First-principles data

HfSn₃O₈ (C2/m) by SevenNet-l3i5 (machine-learned potential) → formation energy per atom -2.10 eV atom⁻¹